H2S adsorbed on AlN(0001), with three F for every four top Al atoms, coverage 1.00 per nm², intact by r2SCAN+rVV10 (remark: the slab has an unscreened polarization field; a bond of the surface opens) -> shortest bond from adsorbate S to surface Al 2.38 Å, shortest hydrogen bond (S-H···F, from the adsorbate's H to the acceptor) 1.94 Å, largest change in S-H bond length on adsorption 0.018 Å